Simulation summary

Calculations on w-Al₀.₇₅Sc₀.₂₅N with mutually compensating cation and nitrogen vacancies (4.17% and 4.17% of the respective sublattices) (0 GPa, one Al₃₄Sc₁₂N₄₆ quasirandom supercell, spatially uniform +P to −P switching through P6_3/mmc) with GGA-PBEsol (remark: not checked against measurements) yield a switching barrier of 50.2 meV per formula unit and an energy of the reversed state relative to the start, with the dopants left in place of 1.7 meV per formula unit.

Calculations on HfO₂ (polar orthorhombic Pca2₁) doped with Ca on 3.12% of the cation sublattice and charge-balanced by vacancies on 1.56% of O sites ((111) film biaxially strained by -2%, one Hf₃₁CaO₆₃ SQS, P reversal in 32 f.u., lowest path found, path unconstrained) with r²SCAN+rVV10 (remark: not checked against measurements) yield a switching barrier of 29.3 meV per formula unit.

Calculations on wurtzite Ga0.75Sc0.25N with Y on 16.7% of the cation sites (stress-free, one quasi-random Ga28Sc12Y8N48 cell, lowest unconstrained path found for polarization reversal in 48 formula units) with r²SCAN+rVV10 (remark: not checked against measurements) yield a switching barrier of 60.6 meV per formula unit.

Calculations on Pca2_1 ZrO₂:(Gd,Si) with 6.25% Gd and 3.12% Si on the cation sublattice and 1.56% charge-compensating V_O on the O sublattice (fully relaxed, one Zr₂₉Gd₂SiO₆₃ SQS, lowest unconstrained polarization switching pathway found for 32 f.u.) with r²SCAN (remark: not checked against measurements; its saddle is one of uniform reversal) yield a switching barrier of 36.0 meV per formula unit.

Calculations on wurtzite AlN co-doped with Mg (25% of cation sites) and Ta (12.5% of cation sites) (biaxially strained (+2%) (0001) film, single Al₃₀Mg₁₂Ta₆N₄₈ SQS, coherent polarization reversal through the layered hexagonal phase) with r²SCAN (remark: not checked against measurements) yield a switching barrier of 113.3 meV per formula unit, an energy of the reversed state relative to the start, with the dopants left in place of -0.7 meV per formula unit and a spontaneous polarization (half the charge switched along c) of 110.9 μC/cm².

Calculations on Pca2_1 ZrO₂:(La,Gd) with 3.12% La and 3.12% Gd on the cation sublattice and 1.56% charge-compensating V_O on the O sublattice (fully relaxed, one Zr₃₀LaGdO₆₃ SQS, lowest unconstrained polarization switching pathway found for 32 f.u.) with LDA (remark: not checked against measurements) yield a switching barrier of 27.2 meV per formula unit.

Calculations on polar orthorhombic (Pca21) HfO₂ with 50% Zr on the cation sites, the dopants filling adjacent cation planes in turn, normal to the b axis (zero stress, Hf₁₆Zr₁₆O₆₄ supercell, homogeneous switching via Pbcm with O atoms crossing the cation planes) with GGA-PBEsol (remark: not checked against measurements) yield a switching barrier of 153.4 meV per formula unit, an energy of the reversed state relative to the start, with the dopants left in place of 0.0 meV per formula unit and a spontaneous polarization (half the charge switched along c) of 67.1 μC/cm².

With HSE06 on r²SCAN+rVV10 geometries, we obtain for B-doped wurtzite AlN with B on 16.7% of cation sites (biaxially strained (-2%) (0001) film, single Al₄₀B₈N₄₈ SQS, coherent polarization reversal through the layered hexagonal phase) (remark: not checked against measurements) a switching barrier of 435.6 meV per formula unit.

Calculations on wurtzite AlN co-doped with Ca (12.5% of cation sites) and Si (12.5% of cation sites) (fully relaxed, one Al₃₆Ca₆Si₆N₄₈ SQS, lowest unconstrained polarization switching pathway found for 48 f.u.) with GGA-PBEsol (remark: not checked against measurements) yield a switching barrier of 67.3 meV per formula unit.

With HSE06 on r²SCAN+rVV10 geometries, we obtain for Sc-doped wurtzite GaN with Sc on 8.33% of cation sites (biaxially strained (-1%) (0001) film, single Ga₄₄Sc₄N₄₈ SQS, coherent polarization reversal through the layered hexagonal phase) (remark: not checked against measurements) a switching barrier of 565.8 meV per formula unit.

Calculations on ZrO₂ (polar orthorhombic Pca2₁) doped with Pb on 9.38% of the cation sublattice and charge-balanced by vacancies on 4.69% of O sites (σ = 0, Zr₂₉Pb₃O₆₁ SQS (one configuration), homogeneous P reversal through Pbcm, O anions traversing the metal planes) with r²SCAN+rVV10 (remark: not checked against measurements) yield a switching barrier of 105.6 meV per formula unit, an energy of the reversed state relative to the start, with the dopants left in place of 0.8 meV per formula unit and a spontaneous polarization (half the charge switched along c) of 61.4 μC/cm².

Calculations on polar orthorhombic (Pca21) HfO2 with Sn on 3.12% of the cation sites (stress-free, one quasi-random Hf31SnO64 cell, uniform polarization reversal through the tetragonal structure) with HSE06 on r²SCAN+rVV10 geometries (remark: not checked against measurements) yield a switching barrier of 77.1 meV per formula unit.

Calculations on wurtzite AlN co-doped with Mg (25% of cation sites) and Hf (25% of cation sites) (0 GPa, one Al₂₄Mg₁₂Hf₁₂N₄₈ quasirandom supercell, spatially uniform +P to −P switching through P6_3/mmc) with r²SCAN+rVV10 (remark: not checked against measurements) yield a switching barrier of 37.3 meV per formula unit, an energy of the reversed state relative to the start, with the dopants left in place of -4.8 meV per formula unit and a spontaneous polarization (half the charge switched along c) of 101.1 μC/cm².

With r²SCAN+rVV10, we obtain for polar orthorhombic (Pca21) HfO₂ with Gd on 6.25% of the cation sites and Nb on 6.25% of the cation sites (fully relaxed, one Hf₂₈Gd₂Nb₂O₆₄ SQS, lowest unconstrained polarization switching pathway found for 32 f.u.) (remark: not checked against measurements; its saddle is one of uniform reversal) a switching barrier of 54.7 meV per formula unit.

With r²SCAN+rVV10, we obtain for wurtzite AlN with Sc on 50% of the cation sites ((0001) film at -2% biaxial strain, one quasi-random Al24Sc24N48 cell, lowest unconstrained path found for polarization reversal in 48 formula units) (remark: not checked against measurements) a switching barrier of 58.8 meV per formula unit.

With GGA-PBEsol, we obtain for polar orthorhombic (Pca21) ZrO2 with Ge on 6.25% of the cation sites ((111) film at 0% biaxial strain, one quasi-random Zr30Ge2O64 cell, uniform polarization reversal through the tetragonal structure) (remark: not checked against measurements) a switching barrier of 20.8 meV per formula unit, an energy of the reversed state relative to the start, with the dopants left in place of 9.3 meV per formula unit and a spontaneous polarization (half the charge switched along c) of 45.2 μC/cm².